First-principles data

LDA gives Pt2Ni3CuAl6 (space group Amm2) (remark: doubtful: it includes the strain energy of another functional's geometry) an E_form of -0.73 eV atom⁻¹.